DFT results

HSE06 run on SiO2/GaN(1-100) interface with a nearby oxygen vacancy, site with 1 Ga and 1 Si neighbors in amorphous SiO2, 0.7 Å away from interface 1 (remark: one site in one model; this method missed its lab check; includes rebonding) finished: vertical trap level above E_V of GaN, charge state +1 → +2 = 1.05 eV, ΔQ = (Σ m_i ΔR_i²)^½ between charge states +2 and +1 = 12.8 amu^½ Å
HSE06 run on near-interface H interstitial at HfO2 on GaN(0001), HfO2/GaN(000-1) (N face) interface 2, 0.1 Å into the GaN, 1 N bonded at q = +1, 2 Hf bonded at q = -1 (remark: one site in one model; a metastable level; the H stays a proton, with its electrons on the stack's own atoms; this method missed its lab check; includes rebonding) finished: vertical trap level above E_V of GaN, charge state -1 → 0 = -0.13 eV, energy gained by relaxing the defect in charge state 0 from the geometry of charge state -1 = 2.13 eV, ΔQ = (Σ m_i ΔR_i²)^½ between charge states 0 and -1 = 8.0 amu^½ Å
HSE06 run on Al2SiO5/GaN(0001) interface with a nearby oxygen vacancy, at 3.3 Å from interface 2 into amorphous Al2SiO5 (GaN (000-1), N face, against Al2SiO5), site bonded to 1 Al plus 1 Si (remark: one site in one model; one charge is only metastable; a nearby site is lower; a lower state of another sort isn't counted; includes a wider rearrangement of the stack; a lower structure may be missing; this method missed its lab check; includes rebonding) finished: vertical trap level above E_V of GaN, charge state +1 → +2 = 0.34 eV, energy gained by relaxing the defect in charge state +2 from the geometry of charge state +1 = 3.16 eV, ΔQ = (Σ m_i ΔR_i²)^½ between charge states +2 and +1 = 22.9 amu^½ Å
HSE06 run on interstitial H near the interface of Si3N4 on GaN(1-100), 4.6 Å into the amorphous Si3N4 from interface 2, bonded to 1 N at charge +1, bonded to 1 Si at charge -1 (remark: one site in one model; one charge is only metastable; this method missed its lab check; includes rebonding) finished: vertical trap level above E_V of GaN, charge state 0 → +1 = 1.06 eV, energy gained by relaxing the defect in charge state +1 from the geometry of charge state 0 = 5.04 eV, ΔQ = (Σ m_i ΔR_i²)^½ between charge states +1 and 0 = 3.4 amu^½ Å
HSE06 run on V_Al near the interface of coherently strained Al0.25Ga0.75N on GaN(0001), interface 2: N-polar GaN(000-1) in contact with Al0.25Ga0.75N, site 6.1 Å into Al0.25Ga0.75N with 4 N neighbours (remark: one site in one model; a metastable level; the defect moves or rebonds away from this site; this method missed its lab check; includes rebonding) finished: vertical trap level above E_V of GaN, charge state +3 → +2 = 2.03 eV, energy gained by relaxing the defect in charge state +2 from the geometry of charge state +3 = 1.11 eV, vertical trap level above E_V of GaN, charge state +2 → +3 = -0.32 eV, energy gained by relaxing the defect in charge state +3 from the geometry of charge state +2 = 1.24 eV, ΔQ = (Σ m_i ΔR_i²)^½ between charge states +3 and +2 = 13.7 amu^½ Å